First-principles data

HSE06 run on Al3 Co1 Nb2, (10-10) film, about 13 Å thick, orientation given in the ordered crystal's axes, with titanium in place of the outermost aluminum finished: D(E) averaged from about 0.2 eV below to about 0.2 eV above E_F = 0.341 states/eV per atom
PET-OMat-S (machine-learned potential) run on Sc3NiZn2 in Cmmm finished: formation energy = -0.42 eV atom⁻¹
r2SCAN run on NaRuBi2O6 in P21/c, (001) surface, 16.0 Å film (remark: not the ground state) finished: electron affinity (EA) = 4.06 eV
LDA run on trigonal Au2 Mo1 Pd2 in P-3m1, (10-10) surface plane, 9.7 Å slab finished: calculated E_gap = 0.00 eV